Computed values

Cd$_7$HgSe$_8$ (space group Cm, monoclinic)
functional: SevenNet-0 (machine-learned potential)
ΔH$_f$: -0.58 eV per atom